CaAg2S2 (P-3m1), at 10 GPa; evGW@r2SCAN; theoretical minimum direct band gap: 2.274 eV; median photon energy of the optical transitions: 6.877 eV
orthorhombic Ni₂GeSi (Pmc2₁); GGA-PBEsol; cell volume per atom: 12.5 A^3/atom
rhombohedral Co₃RuGeSi₃ (R3), -1% biaxial strain parallel to (0001); r²SCAN; density of states within about 0.2 eV of the Fermi energy: 0.363 states/eV per atom; degree of spin polarisation around EF: -56.05 %; largest local spin magnetic moment μ_spin: 0.431 Bohr magnetons
tetragonal CoAg₂SiTe₄ (I4̄2m), +0.8% biaxial strain parallel to (001); PBEsol+DMFT; largest local d moment surviving at long times in the paramagnet: 1.910 Bohr magnetons; largest equal-time local magnetic moment of any d shell: 2.014 Bohr magnetons
triclinic C₇H₅Cl₂NO₂ (P1̄); RS-DDH; theoretical band-gap energy: 4.95 eV
tetragonal Pt₄YCa₃ (I4/mmm), under uniaxial strain of +0.75% in the [001] direction; r²SCAN; theoretical band-gap energy: 0.00 eV
hexagonal calcium hafnate (CaHfO₃) (P6₃/mmc); r²SCAN; cell volume per atom: 14.0 A^3/atom
hexagonal ZnAgSr (P6̄2m); HSE12s; density of states within about 0.2 eV of the Fermi energy: 0.565 states/eV per atom